DFT results

Crystal  Case  Theory  d_min(H_molecule–Ti_surface) [Å]  Precursor Ru height above the top non-hydrogen atom of the undisturbed layer [Å]  q_Bader of the adsorbed molecule [e]
bare TiN(100)  bis(ethylcyclopentadienyl)ruthenium adsorbed on a full inhibitor layer of bis(dimethylamino)dimethylsilane (bound by SiMe2(NMe2)2 → SiC4H12N* + C2H6N*; 1.1 per nm²), 1.78 nm² cell  r²SCAN+rVV10  3.22  2.7  -0.02